Simulation summary

Q: What does LAK on r2SCAN geometries give for R3m-phase InGaZnO₄ doped on the Ga site at Sb/(Sb + Ga) = 11.1 at.% (1.4×10²¹ Sb atoms/cm³) (periodically doped crystal, Ga and Zn segregated by layer, neutral dopants, cell held at the pristine r2SCAN size and shape, no spin-orbit interaction) (remark: not checked against measurements)?
A: The mean energy of the Sb p level in the conduction band (above the valence band edge) is 4.84 eV, the bottom of the Sb p level in the conduction band (above the valence band edge) is 4.59 eV, the top of the Sb p level in the conduction band (above the valence band edge) is 5.41 eV, the filling of the Sb p level in the conduction band is 0.0 % and the share on Sb of the Sb p level in the conduction band is 34 %.

Task: estimate the TASK on r2SCAN geometries result for InGaZnO4 (R3m) with Sb on 6.25% of the Ga sites (7.7×10²⁰ cm⁻³) (crystal with Ga and Zn in separate layers, periodic array of neutral dopants, at the undoped r2SCAN lattice, no spin-orbit coupling) (remark: not checked against measurements).
Answer: mean energy of the Sb p level in the conduction band (above the valence band edge) 5.32 eV, bottom of the Sb p level in the conduction band (above the valence band edge) 5.06 eV, top of the Sb p level in the conduction band (above the valence band edge) 5.49 eV, filling of the Sb p level in the conduction band 0.0 % and share on Sb of the Sb p level in the conduction band 31 %